First-principles data

r2SCAN meta-GGA gives a Cd-on-Bi substitution (site 2 of 4) in a sheet of Bi4Sb2S2Te7 (dopant: Cd, 25%) (remark: doubtful) a lattice constant b of 22.24 Å.